Al4Cu [No. 139], (110) facet, 6.0 Å thick film
functional: r2SCAN meta-GGA
specific surface energy: 1.21 J/m2

Zr2Hf3CN4 [No. 160], neutral Hf vacancy (site 3 of 3), pure-element reservoirs, 30-atom supercell
functional: HSE06 hybrid DFT
remark: doubtful: it includes the strain energy of another functional's geometry
energy of formation: 2.66 eV